HSE06 on r2SCAN+rVV10 geometries gives polar o-Hf0.5Zr0.5O2 with 9.38% of the cations replaced by Ge (stress-free, one quasi-random Zr15Hf14Ge3O64 cell, uniform polarization reversal through the tetragonal structure) a calculated energy band gap (at the transition state) of 5.75 eV. HSE06 on r2SCAN+rVV10 geometries gives wurtzite Al0.83Sc0.17N with 16.7% La on the cation sublattice (stress-free, one quasi-random Al32Sc8La8N48 cell, lowest unconstrained path found for polarization reversal in 48 formula units) a calculated energy band gap (at the transition state) of 3.26 eV. HSE06 predicts that In/Nb co-substituted Pca2₁ HfO2 (In on 3.12% of cation sites, Nb on 3.12% of cation sites) (stress-free, one quasi-random Hf30InNbO64 cell) (remark: not checked against measurements) has a calculated energy band gap (counting any defect levels) of 4.76 eV. LDA predicts that ZB Al0.67Sc0.33N containing 4.17% calcium and 4.17% silicon (cation basis) (stress-free, one quasi-random Al28Sc16Si2Ca2N48 cell) (remark: the same calculation in HSE06 missed its lab check) has a calculated energy band gap (counting any defect levels) of 2.31 eV. HSE06 on r2SCAN+rVV10 geometries gives Pca2₁ ZrO2 with 3.12% Sr on cation sites, compensated by vacancies on 1.56% of O sites ((001) film at -1% biaxial strain, one quasi-random Zr31SrO63 cell, uniform polarization reversal with oxygen crossing the cation planes, through Pbcm) a calculated energy band gap (at the transition state) of 4.89 eV. DD-PBE0 on r2SCAN+rVV10 geometries predicts that the 8-formula-unit perovskite SrHfO3 cell containing 1 Y in place of Hf and 1 H on interstitial sites (lowest arrangement found, stress-free, space group P1) (remark: not checked against measurements) has a calculated energy band gap of 6.19 eV. PBEsol predicts that Pca2₁ HfO2 with 3.12% Ba on cation sites, compensated by vacancies on 1.56% of O sites (clamped to the polar phase's (111) plane at -3% biaxial strain, in its own lowest orientation, one quasi-random Hf31BaO63 cell) (remark: not checked against measurements) has a calculated energy band gap (counting any defect levels) of 3.83 eV. HSE06 on r2SCAN+rVV10 geometries gives Ti:HfO2 in the non-polar Pbcn phase, 6.25% Ti on cation sites (stress-free, one quasi-random Hf30Ti2O64 cell) (remark: not checked against measurements) a calculated energy band gap (counting any defect levels) of 5.28 eV. r2SCAN predicts that tetragonal (P42/nmc) Hf0.5Zr0.5O2 with Sr on 6.25% of the cation sites and compensating vacancies on 3.12% of the O sites (clamped to the polar phase's (111) plane at +2% biaxial strain, in its own lowest orientation, one quasi-random Hf15Zr15Sr2O62 cell) (remark: not checked against measurements; the tetragonal cell is distorted, and is tetragonal only on average) has a calculated energy band gap (counting any defect levels) of 4.25 eV. HSE06 on r2SCAN+rVV10 geometries gives rutile-phase TiO2 containing 2 Al in place of Ti and 1 vacant O site per 8 formula units (lowest arrangement found, (110) film strained 50% of the way to the lattice of RuO2, space group Cm) (remark: not checked against measurements) a calculated energy band gap of 3.85 eV. HSE06 on r2SCAN+rVV10 geometries predicts that In/Ta co-substituted Pca2₁ ZrO2 (In on 6.25% of cation sites, Ta on 6.25% of cation sites) (stress-free, one quasi-random Zr28In2Ta2O64 cell, uniform polarization reversal with the polar and spacer layers swapping roles) (remark: another path to the same state is lower) has a calculated energy band gap (at the transition state) of 5.79 eV. DD-PBE0 on r2SCAN+rVV10 geometries gives a (110) superlattice of rock-salt MgO and BeO (1 and 1 cation planes in turn, stress-free, space group P21) (remark: not checked against measurements; the rock-salt cell is probably only metastable) a calculated energy band gap of 8.21 eV.